{"formula": "the aqueous oxidation of the Si-Si bond of SiF3-SiH3 (a cluster model of silicon) by HO2⁻", "case": "3 further explicit waters, etchant at 1 mol/L, multistep oxidation", "xc": "DLPNO-CCSD(T)/CBS//B3LYP-D4 plus ωB97M-V/SMD solvation", "remark": "this method missed its lab check", "Gibbs energy of the first transition state relative to the separated reactants (Si-O forms and 2 H transfers, 25 °C) [kJ/mol]": 41.1, "Gibbs energy of the first intermediate relative to the separated reactants (adduct, 25 °C) [kJ/mol]": -56.7, "Gibbs energy of the second transition state relative to the separated reactants (Si-O forms and 3 H transfers, 25 °C) [kJ/mol]": 20.5, "Gibbs energy of the second intermediate relative to the separated reactants (adduct, 25 °C) [kJ/mol]": -25.2, "Gibbs energy of the third intermediate relative to the separated reactants (adduct, 25 °C) [kJ/mol]": -51.1}
{"formula": "pristine copper (111) substrate", "case": "surface Cu atom (bonded to 9 Cu, and to C of the adsorbate; 0.1 Å above the adsorbate-free surface's top heavy atom; one of 3 alike) beside the adsorbed product of the step W(CO)6 → W(CO)5* + CO*, θ = 1.14 nm⁻²", "xc": "r2SCAN+rVV10", "remark": "the product may have lower forms", "shortest bond length Cu-Cu [Å]": 2.50, "longest bond length Cu-Cu [Å]": 2.56, "bond length Cu-C (to the adsorbate) [Å]": 2.02}